We ran HSE06 + spin-orbit coupling on the AlxGa1−xAs (x = 0.0625)/aluminum arsenide interface grown on In0.125Al0.875As(001) and found that its electron barrier from the first layer into the second is 0.139 eV, its hole barrier from the first layer into the second is 0.561 eV, its calculated first layer's gap is 1.213 eV and its calculated second layer's gap is 1.913 eV.
We ran r2SCAN+rVV10 with HSE06 band edges on cubic cadmium sulfide (110) contacted by platinum manganese (001) (remark: this method failed a lab check: a barrier's change between two metals on one substrate) and found that its electron barrier is -0.13 eV and its hole barrier is 2.24 eV.